When trigonal B₃₉Ga₄N₃₂ (P3̄m1) is calculated with r²SCAN, the magnetization M is 0.00 μB per atom.

When rhombohedral MgN₁₄Sc₃Ti₉ (R3) is calculated with r²SCAN, the magnetization M is 0.00 μB per atom.

When cubic CaMg₂ (Fd3̄m) is calculated with r²SCAN, the magnetization M is 0.00 μB per atom.

We ran PBEsol on orthorhombic InNb₄SnTa₂ (Pmmm) and found that its magnetization M is 0.00 μB per atom.

When hexagonal CdSi₇Sr₄ (P6̄m2) is calculated with r²SCAN, the magnetization M is 0.00 μB per atom.

When trigonal Li₄P₂SZn₂ (P3̄m1) is calculated with r2SCAN+D4, the magnetization M is 0.00 μB per atom.

We ran r2SCANh on triclinic As₆CdMg₂SSi₃Zn (P1) and found that its magnetization M is 0.00 μB per atom.

When tetragonal As₄BaLa₂Mn₄O₂ (I4/mmm) is calculated with r²SCAN, the magnetization M is 0.00 μB per atom.

We ran r²SCAN on WCrSi4 (P6422) and found that its magnetization M is 0.00 μB per atom.

We ran r²SCAN on Ni3PdSi4 (P21/m) and found that its magnetization M is 0.00 μB per atom.

When tetragonal BeTe (P4₂/mnm) is calculated with r2SCAN+rVV10, the magnetization M is 0.00 μB per atom.

We ran r²SCAN on trigonal Al₃Ga₂I₉Se (P3) and found that its magnetization M is 0.00 μB per atom.

We ran r²SCAN on trigonal GaIn₃Se₄ (P3m1) and found that its magnetization M is 0.00 μB per atom.

When monoclinic Cr₂O₁₀TiV₂ (P2₁/c) is calculated with r2SCAN+U, the magnetization M is 0.20 μB per atom.

We ran r²SCAN on tetragonal Mg₂₃N₃Sb₃ (P4mm) and found that its magnetization M is 0.00 μB per atom.

We ran r2SCAN+D4 on orthorhombic NSb (Pnma) and found that its magnetization M is 0.00 μB per atom.

We ran r²SCAN on tetragonal As₂CsFe₂ (I4/mmm) and found that its magnetization M is 0.00 μB per atom.

When ZnMoO4 (C2/m) is calculated with r²SCAN, the magnetization M is 0.00 μB per atom.

We ran r2SCAN+rVV10 on hexagonal TaTe₆TlW₂ (P6̄2m) and found that its magnetization M is 0.00 μB per atom.

When trigonal Al₂CaGe₂ (P3̄m1) is calculated with r²SCAN, the magnetization M is 0.00 μB per atom.

When orthorhombic Al₂Ba₈Mg₂O₃₀OsSr₂Ta₂W₃ (Immm) is calculated with r2SCAN+U, the magnetization M is 0.00 μB per atom.

We ran r2SCAN+rVV10 on monoclinic SeSn₃Te₂ (Cm) and found that its magnetization M is 0.00 μB per atom.

When orthorhombic Be₃Ni (Immm) is calculated with r²SCAN, the magnetization M is 0.00 μB per atom.

When LiSbO3 (R3c) is calculated with r²SCAN, the magnetization M is 0.00 μB per atom.

When orthorhombic BaI₂O₆ (Pbcn) is calculated with r2SCAN+rVV10, the magnetization M is 0.00 μB per atom.

When β'-Mo₃O₁₂Sm₂ is calculated with r2SCAN+U (remark: 4f moments left out), the magnetization M is 0.00 μB per atom.

We ran r²SCAN on orthorhombic AuInSiTe₄ (P222) and found that its magnetization M is 0.00 μB per atom.

We ran HSE06+D3 on hexagonal F₃P (P6₃mc) and found that its magnetization M is 0.00 μB per atom.

We ran HSE06 on In2AsP (Pmn21) and found that its magnetization M is 0.00 μB per atom.

When rhombohedral Ge₂La₂S₄Sr₃ (R3̄m) is calculated with r2SCAN+rVV10, the magnetization M is 0.00 μB per atom.

When tetragonal CuTi₃ (P4/mmm) is calculated with r²SCAN, the magnetization M is 1.03 μB per atom.

We ran r²SCAN on tetragonal CuGaSe₄Zn₂ (P4̄2m) and found that its magnetization M is 0.00 μB per atom.